DFT results

| crystal | system | theory | remark | log10 of the unblocked reaction probability per gas-surface encounter at 300 °C (no blocking by the layer) |
|---|---|---|---|---|
| reaction Ru(hfac)2(CO)2* → Ru(hfac)(CO)2* + hfac* on Ru(0001) precovered with 3.8 NH per nm² | 1.59 nm² cell, hfac: hexafluoroacetylacetonate | harmonic transition-state theory on rev-vdW-DF2 | this method missed its lab check on clean surfaces' barriers; any barrier to entering the layer is left out; DFT didn't follow the whole path; may be too fast, as any rise to the separated fragments isn't counted | 0.0 |